Relaxed structures from a DFT study of the reaction O-H* + TiCp(OMe)3 → O-Ti(C5H5)(OMe)2* + MeOH (first ligand exchange) on α-cristobalite SiO2(101) with 4.9 single silanols per nm²

They can include metastable forms, forms that only their symmetry keeps from distorting, and reference structures, such as a clean host or a free molecule. Many lattices were held, and may come from another functional. Learned potentials proposed many of the starting structures, and made any amorphous part.

A slab (8 C, 30 H, 67 O, 32 Si and 1 Ti atoms), relaxed in r2SCAN+rVV10 with the first 40 atoms held:
138
Lattice="12.8567 0 0 -2.0524 12.6918 0 0 0 27.5" pbc="T T F"
H 7.08 2.814 6
H 3.353 5.987 6
H -0.375 9.16 6
H 8.755 12.333 6
H 1.73 0.184 6.474
H 10.859 3.357 6.474
H 7.132 6.53 6.474
H 3.405 9.703 6.474
O 5.86 1.102 7.332
O 2.133 4.275 7.332
O 11.262 7.448 7.332
O 7.535 10.621 7.332
Si 6.589 2.542 7.355
Si 2.862 5.715 7.355
Si -0.866 8.888 7.355
Si 8.264 12.061 7.355
Si 2.254 0.295 7.843
O 9.267 0.518 7.773
Si 11.383 3.467 7.843
O 5.539 3.691 7.773
Si 7.656 6.64 7.843
O 1.812 6.864 7.773
Si 3.929 9.813 7.843
O 10.941 10.037 7.773
O 0 2.816 7.898
O 9.129 5.989 7.898
O 5.402 9.162 7.898
O 1.675 12.335 7.898
Si 5.232 0.017 8.345
O 2.383 1.84 8.29
Si 1.505 3.19 8.345
O 11.512 5.013 8.29
Si 10.634 6.363 8.345
O 7.785 8.186 8.29
Si 6.907 9.536 8.345
O 4.058 11.358 8.29
O 7.806 2.577 8.414
O 4.078 5.75 8.414
O 0.351 8.923 8.414
O 9.481 12.096 8.414
Si 9.11 1.721 8.848
Si 5.379 4.892 8.849
Si 10.772 11.237 8.847
O 10.408 2.681 8.864
O 6.68 5.849 8.865
Si 1.649 8.066 8.855
O 2.955 9.018 8.867
O -0.773 12.185 8.869
O 1.544 3.835 9.82
O 10.678 7.011 9.82
O 6.92 10.163 9.832
O 5.248 0.618 9.851
O 8.955 1.147 10.347
O 5.202 4.298 10.342
O 10.488 10.663 10.328
O 1.449 7.493 10.355
O 0.149 2.106 11.217
O 9.202 5.341 11.2
Si 4.62 0.369 11.322
Si 0.892 3.546 11.26
Si 10.003 6.748 11.253
O 5.473 8.54 11.302
Si 6.282 9.945 11.296
O 1.777 11.647 11.304
O -0.16 4.724 11.605
O 8.985 7.946 11.601
O 5.304 11.175 11.648
O 3.618 1.591 11.677
Si 11.056 10.814 11.833
Si 9.453 1.38 11.87
Si 5.691 4.528 11.867
Si 1.931 7.67 11.892
O -0.338 10.145 11.884
O 10.917 0.755 12.135
O 7.162 3.908 12.13
O 3.406 7.05 12.103
O 9.578 2.951 12.232
O 5.809 6.096 12.219
Si 8.709 4.304 12.347
O 2.033 9.223 12.328
O -1.636 12.368 12.253
Si 12.479 1.076 12.361
O 2.047 3.58 12.387
O 11.158 6.73 12.388
Si 4.943 7.453 12.383
O 7.464 9.937 12.401
Si 1.144 10.58 12.355
O 5.778 0.373 12.457
Si -0.381 5.859 12.74
O 8.389 0.649 12.828
Si 3.379 2.75 12.787
O 4.652 3.755 12.836
O 0.893 6.85 12.833
Si 8.77 9.059 12.76
O 10.053 10.043 12.845
Si 5.107 12.287 12.817
O -0.115 1.76 13.823
O 8.93 4.996 13.813
O 1.045 11.219 13.829
O 5.077 8.039 13.892
H 0.81 1.745 14.119
H 9.847 4.981 14.129
O 3.035 2.146 14.25
O -0.732 5.136 14.162
H 8.679 7.387 14.238
H 5.953 8.331 14.174
O 8.456 8.325 14.179
H -0.383 4.244 14.284
O 5.093 11.649 14.292
H 6.084 2.556 14.512
H 1.789 11.156 14.465
H 4.272 11.323 14.716
H 3.744 1.689 14.75
H 3.127 8.989 15.105
H 7.188 1.401 15.29
C 6.268 1.978 15.421
H -0.793 12.216 15.397
O 5.173 1.11 15.649
O 2.926 10.944 15.717
C 2.763 9.553 15.968
H 1.705 9.32 16.134
H 6.383 2.672 16.261
H 1.135 0.98 16.426
C -0.576 12.632 16.387
O 0.803 12.576 16.613
H 3.339 9.248 16.848
Ti 2.558 12.475 16.766
H -1.111 12.053 17.148
H 7.419 0.65 17.71
H 4.818 10.741 17.93
C 6.529 0.228 18.156
C 4.188 11.548 18.277
C 5.421 0.955 18.663
H 5.32 2.032 18.675
C 2.898 11.417 18.85
H 2.376 10.489 19.041
C 4.454 0.026 19.107
H 3.48 0.265 19.509

A slab (8 C, 30 H, 67 O, 32 Si and 1 Ti atoms), relaxed in r2SCAN+rVV10 with the first 40 atoms held:
138
Lattice="12.8567 0 0 -2.0524 12.6918 0 0 0 27.5" pbc="T T F"
H 7.08 2.814 6
H 3.353 5.987 6
H -0.375 9.16 6
H 8.755 12.333 6
H 1.73 0.184 6.474
H 10.859 3.357 6.474
H 7.132 6.53 6.474
H 3.405 9.703 6.474
O 5.86 1.102 7.332
O 2.133 4.275 7.332
O 11.262 7.448 7.332
O 7.535 10.621 7.332
Si 6.589 2.542 7.355
Si 2.862 5.715 7.355
Si -0.866 8.888 7.355
Si 8.264 12.061 7.355
Si 2.254 0.295 7.843
O 9.267 0.518 7.773
Si 11.383 3.467 7.843
O 5.539 3.691 7.773
Si 7.656 6.64 7.843
O 1.812 6.864 7.773
Si 3.929 9.813 7.843
O 10.941 10.037 7.773
O 0 2.816 7.898
O 9.129 5.989 7.898
O 5.402 9.162 7.898
O 1.675 12.335 7.898
Si 5.232 0.017 8.345
O 2.383 1.84 8.29
Si 1.505 3.19 8.345
O 11.512 5.013 8.29
Si 10.634 6.363 8.345
O 7.785 8.186 8.29
Si 6.907 9.536 8.345
O 4.058 11.358 8.29
O 7.806 2.577 8.414
O 4.078 5.75 8.414
O 0.351 8.923 8.414
O 9.481 12.096 8.414
Si 9.108 1.721 8.849
Si 10.774 11.238 8.849
O 10.408 2.679 8.864
Si 5.378 4.89 8.854
O 6.68 5.847 8.867
Si 1.65 8.068 8.86
O 2.957 9.017 8.866
O -0.773 12.188 8.868
O 5.292 0.631 9.836
O 1.536 3.832 9.823
O 10.662 7.004 9.824
O 6.915 10.153 9.835
O 8.934 1.151 10.346
O 5.184 4.296 10.347
O 10.513 10.672 10.338
O 1.443 7.541 10.377
O 0.082 2.144 11.217
O 9.155 5.361 11.214
O 1.759 11.634 11.198
Si 4.61 0.352 11.268
Si 0.864 3.563 11.259
Si 9.972 6.76 11.255
O 5.465 8.532 11.319
Si 6.26 9.946 11.294
O 3.581 1.569 11.563
O -0.154 4.768 11.601
O 8.972 7.977 11.593
O 5.275 11.182 11.61
Si 9.398 1.388 11.878
Si 5.642 4.507 11.887
Si 1.899 7.721 11.925
Si 11.035 10.856 11.857
O -0.352 10.213 11.98
O 3.368 7.099 12.147
O 10.863 0.765 12.15
O 9.53 2.96 12.234
O 7.12 3.914 12.154
O 5.73 6.073 12.255
Si 1.155 10.656 12.35
O -1.676 12.417 12.259
O 5.719 0.352 12.449
Si 12.417 1.115 12.366
O 2.026 3.559 12.387
Si 8.667 4.317 12.361
O 11.124 6.74 12.393
Si 4.917 7.462 12.413
O 1.996 9.271 12.391
O 7.437 9.958 12.405
Si 3.344 2.677 12.717
Si -0.405 5.886 12.747
O 8.322 0.655 12.821
O 4.604 3.689 12.832
Si 8.747 9.084 12.759
O 10.021 10.079 12.849
Si 5.059 12.27 12.802
O 0.85 6.9 12.851
O 1.199 11.477 13.748
O -0.186 1.815 13.822
O 8.896 5.01 13.824
O 5.076 8.052 13.915
H 3.223 0.945 14.105
H 0.734 1.785 14.128
O 3.013 1.895 14.115
H 9.809 4.986 14.147
O -0.747 5.143 14.159
H 8.667 7.409 14.242
O 8.435 8.344 14.174
H 5.951 8.359 14.187
O 5.037 11.576 14.245
H -0.441 4.232 14.256
H 1.842 11.222 14.469
H 6.204 2.063 14.592
H 4.215 11.292 14.693
H 3.13 8.915 15.153
C 5.934 2.132 15.651
H 5.066 2.792 15.746
O 2.823 10.883 15.687
H 1.555 9.252 15.929
C 2.626 9.489 15.935
O 5.634 0.853 16.142
H 6.78 2.551 16.206
H -0.065 11.712 16.206
H 2.695 1.584 16.552
H 3.048 9.212 16.907
Ti 2.832 12.225 17.05
H 5.586 10.447 17.118
C 0.44 12.12 17.072
H 5.82 12.202 17.081
C 2.858 0.78 17.256
C 5.481 11.367 17.704
O 4.135 11.535 18.114
C 0.905 11.384 18.192
H 0.806 10.317 18.337
C 3.557 0.878 18.485
H 6.116 11.295 18.593
H 4.001 1.776 18.892
C 1.552 12.282 19.067
H 2.064 12.017 19.98

A slab (8 C, 30 H, 67 O, 32 Si and 1 Ti atoms), relaxed in r2SCAN+rVV10 with the first 40 atoms held:
138
Lattice="12.8567 0 0 -2.0524 12.6918 0 0 0 27.5" pbc="T T F"
H 7.08 2.814 6
H 3.353 5.987 6
H -0.375 9.16 6
H 8.755 12.333 6
H 1.73 0.184 6.474
H 10.859 3.357 6.474
H 7.132 6.53 6.474
H 3.405 9.703 6.474
O 5.86 1.102 7.332
O 2.133 4.275 7.332
O 11.262 7.448 7.332
O 7.535 10.621 7.332
Si 6.589 2.542 7.355
Si 2.862 5.715 7.355
Si -0.866 8.888 7.355
Si 8.264 12.061 7.355
Si 2.254 0.294 7.843
O 9.266 0.518 7.774
Si 11.383 3.467 7.843
O 5.539 3.691 7.774
Si 7.656 6.64 7.843
O 1.812 6.864 7.774
Si 3.929 9.813 7.843
O 10.942 10.037 7.774
O 0 2.816 7.898
O 9.129 5.989 7.898
O 5.402 9.162 7.898
O 1.675 12.335 7.898
Si 5.232 0.017 8.345
O 2.383 1.84 8.29
Si 1.505 3.19 8.345
O 11.512 5.013 8.29
Si 10.634 6.363 8.345
O 7.785 8.186 8.29
Si 6.907 9.536 8.345
O 4.058 11.358 8.29
O 7.806 2.577 8.414
O 4.078 5.75 8.414
O 0.351 8.923 8.414
O 9.48 12.096 8.414
Si 9.103 1.721 8.847
Si 10.777 11.239 8.849
O 10.411 2.67 8.868
Si 5.38 4.892 8.853
O 6.681 5.85 8.865
Si 1.649 8.064 8.854
O 2.954 9.017 8.868
O -0.773 12.19 8.87
O 5.247 0.644 9.833
O 1.556 3.813 9.832
O 10.685 7.013 9.82
O 6.931 10.158 9.838
O 8.875 1.152 10.339
O 5.209 4.31 10.349
O 1.436 7.482 10.348
O 10.547 10.664 10.34
O 9.292 5.275 11.193
Si 4.645 0.389 11.308
O 0.171 2.119 11.284
Si 0.943 3.541 11.294
Si 10.038 6.71 11.259
O 5.493 8.503 11.281
Si 6.294 9.909 11.299
O 1.839 11.647 11.307
O -0.106 4.727 11.629
O 8.985 7.876 11.627
O 3.612 1.577 11.677
O 5.306 11.125 11.673
Si 9.448 1.326 11.84
O 10.914 0.663 11.943
Si 5.722 4.52 11.873
Si 1.952 7.658 11.874
Si 11.086 10.823 11.856
O 3.42 7.014 12.047
O -0.297 10.178 11.98
O 7.202 3.906 12.088
O 9.591 2.882 12.26
Si 8.75 4.258 12.34
O 5.834 6.086 12.251
O 2.068 9.212 12.291
O -1.643 12.369 12.304
O 5.843 0.427 12.391
Si 12.43 1.063 12.352
O 2.106 3.575 12.411
O 11.199 6.73 12.388
Si 4.944 7.431 12.371
O 7.473 9.876 12.415
Si 1.223 10.591 12.368
Si 3.438 2.731 12.809
O 4.697 3.742 12.842
Si -0.342 5.861 12.755
O 0.922 6.865 12.846
Si 8.798 9.015 12.762
O 10.067 10.015 12.824
Si 5.108 12.278 12.801
O 8.454 0.554 12.851
O 12.542 1.75 13.819
O 8.963 4.977 13.795
O 1.341 11.263 13.837
O 5.013 8.054 13.868
H 9.873 4.954 14.127
H -0.653 8.77 14.08
H 8.436 11.962 14.085
O -0.694 5.155 14.185
H 8.636 7.346 14.225
O 8.575 8.311 14.217
H 5.863 8.383 14.18
O 3.31 2.109 14.294
H -0.336 4.268 14.321
O 4.958 11.654 14.29
H 2.756 1.328 14.418
H 12.385 1.105 14.548
H 0.637 11.004 14.477
H 4.105 11.253 14.49
C -0.736 8.99 15.148
C 8.61 11.931 15.163
O -0.724 10.391 15.338
O 9.942 12.33 15.438
H 11.185 8.549 15.507
H 8.419 10.908 15.508
H 7.9 12.612 15.646
H 0.111 8.526 15.667
O 1.742 0.324 16.364
Ti -1.503 11.665 16.419
H 2.385 2.217 16.824
H 3.627 0.955 16.877
C 2.58 1.178 17.103
H 9.553 9.385 17.299
C 10.162 10.137 17.784
H -0.706 9.144 17.938
H 8.761 11.854 17.992
C -1.325 10.011 18.12
H 2.409 1.056 18.179
C 9.744 11.437 18.151
C -0.894 11.234 18.674
C 10.856 12.12 18.69
H 0.065 0.458 19.019
H 0.113 11.466 18.992

A slab (7 C, 26 H, 66 O, 32 Si and 1 Ti atoms), relaxed in r2SCAN+rVV10 with the first 40 atoms held:
132
Lattice="12.8567 0 0 -2.0524 12.6918 0 0 0 27.5" pbc="T T F"
H 7.08 2.814 6
H 3.353 5.987 6
H -0.375 9.16 6
H 8.755 12.333 6
H 1.73 0.184 6.474
H 10.859 3.357 6.474
H 7.132 6.53 6.474
H 3.405 9.703 6.474
O 5.86 1.102 7.332
O 2.133 4.275 7.332
O 11.262 7.448 7.332
O 7.535 10.621 7.332
Si 6.589 2.542 7.355
Si 2.862 5.715 7.355
Si -0.866 8.888 7.355
Si 8.264 12.061 7.355
Si 2.254 0.295 7.843
O 9.267 0.518 7.773
Si 11.383 3.467 7.843
O 5.539 3.691 7.773
Si 7.656 6.64 7.843
O 1.812 6.864 7.773
Si 3.929 9.813 7.843
O 10.941 10.037 7.773
O 0 2.816 7.898
O 9.129 5.989 7.898
O 5.402 9.162 7.898
O 1.675 12.335 7.898
Si 5.232 0.017 8.345
O 2.383 1.84 8.29
Si 1.505 3.19 8.345
O 11.512 5.013 8.29
Si 10.634 6.363 8.345
O 7.785 8.186 8.29
Si 6.907 9.536 8.345
O 4.058 11.358 8.29
O 7.806 2.577 8.414
O 4.078 5.75 8.414
O 0.351 8.923 8.414
O 9.481 12.096 8.414
Si 10.774 11.238 8.846
Si 9.111 1.721 8.852
O 10.409 2.681 8.864
Si 5.378 4.89 8.853
O 6.68 5.847 8.866
Si 1.65 8.064 8.852
O 2.954 9.019 8.867
O -0.773 12.186 8.869
O 5.252 0.646 9.837
O 1.529 3.844 9.814
O 10.683 7.012 9.819
O 6.911 10.164 9.834
O 5.188 4.299 10.347
O 1.45 7.477 10.346
O 10.505 10.66 10.33
O 8.966 1.149 10.356
O 0.161 2.114 11.241
O 9.221 5.326 11.191
O 1.772 11.652 11.223
Si 4.616 0.377 11.299
Si 0.892 3.561 11.261
Si 10.007 6.741 11.25
O 5.491 8.513 11.296
Si 6.28 9.93 11.301
O -0.165 4.732 11.615
O 8.981 7.935 11.593
O 3.596 1.576 11.678
O 5.286 11.14 11.676
Si 11.06 10.815 11.838
Si 9.451 1.372 11.888
Si 5.685 4.505 11.876
Si 1.936 7.667 11.879
O -0.331 10.149 11.924
O 7.166 3.902 12.101
O 3.408 7.048 12.103
O 10.923 0.764 12.163
O 5.797 6.072 12.244
O 9.57 2.943 12.258
Si 8.706 4.301 12.341
O 2.043 9.227 12.282
Si 1.178 10.594 12.299
O -1.639 12.366 12.265
O 5.772 0.369 12.429
Si 12.486 1.084 12.383
O 2.071 3.624 12.359
O 11.158 6.741 12.39
Si 4.946 7.439 12.385
O 7.471 9.93 12.399
Si -0.381 5.872 12.745
O 8.386 0.621 12.83
Si 3.365 2.744 12.783
O 4.664 3.712 12.849
O 0.892 6.868 12.832
Si 8.772 9.046 12.755
O 10.061 10.028 12.845
Si 5.089 12.28 12.822
O 1.252 11.285 13.745
O -0.083 1.75 13.848
O 8.912 5.025 13.795
O 5.087 8.045 13.886
H 0.859 1.825 14.084
H 9.815 4.984 14.141
O 2.927 2.15 14.223
O -0.724 5.168 14.178
H 8.662 7.359 14.213
H 5.977 8.286 14.176
O 8.473 8.306 14.174
H -0.366 4.283 14.322
O 5.032 11.68 14.315
H 4.276 11.163 14.639
H 3.477 1.498 14.724
H -0.983 9.691 14.932
Ti 1.515 11.38 15.545
H -1.377 12.286 15.469
O 4.235 0.397 15.706
C -0.577 10.227 15.78
O 3.013 10.41 15.829
H 3.563 8.431 15.891
H 5.539 1.941 16.052
C -0.782 11.601 16.061
C 5.239 0.991 16.506
C 3.61 9.331 16.51
H 6.115 0.336 16.561
H 4.662 9.565 16.701
H 0.682 8.698 16.786
C 0.299 9.71 16.753
C -0.052 11.921 17.232
H 4.862 1.188 17.517
H 3.104 9.154 17.466
H 2.069 0.209 17.685
C 0.627 10.758 17.654
H 1.303 10.686 18.496
